First-principles data

When a (010) film of Pt2B (about 8 Å thick) is calculated with TM (remark: doubtful), the D(E) averaged from about 0.2 eV below to about 0.2 eV above EF is 0.329 states/eV per atom.

We ran DFT-LDA on Ba₂YS₃(112̄0) surface (P3̄m1) (12.5 Å thick) and found that its D(E) averaged from about 0.2 eV below to about 0.2 eV above EF is 0.403 states/eV per atom.

We ran PBEsol+SOC on NdTeCl (P4/nmm) and found that its D(E) averaged from about 0.2 eV below to about 0.2 eV above EF is 1.474 states/eV per atom, its largest atomic spin magnetic moment is 2.958 μB and its largest magnitude of the atomic orbital moment μL is 1.934 μB.

When a (100) film of Fe₁₀Si (≈10-Å-thick layer) is calculated with r2SCAN meta-GGA, the D(E) averaged from about 0.2 eV below to about 0.2 eV above EF is 0.659 states/eV per atom, the electron spin polarization in an energy window around EF is -52.33 % and the largest atomic spin magnetic moment is 3.082 μB.